MS-PBEl run on ordered Ba0.5Sr0.5InP (P-3m1, #164) finished: E_form = -0.65 eV/atom
DFT-PBEsol run on ordered Cu2NiSi0.5Ge0.5O5 (Cm, #8), +1.5% axial strain in the [001] direction (remark: doubtful: two programs disagree under PBEsol) finished: density of states N(E) averaged over approximately EF ± 0.4 eV = 0.338 states/eV per atom
PBEsol0 run on Sc2Y2GaN5 (R-3m, #166) (remark: without LO-TO splitting) finished: top zone-centre optical mode = 665 cm-1
HSE06+D3 run on ZrSn2S4Se2 (Cm, #8) finished: a = 13.88 angstrom, length of lattice vector b = 3.703 angstrom, c lattice constant = 9.052 angstrom, theoretical density = 4.584 g/cm³, mean nearest-neighbor separation = 2.568 angstrom, ∠(a, c) of the conventional cell = 106.8 deg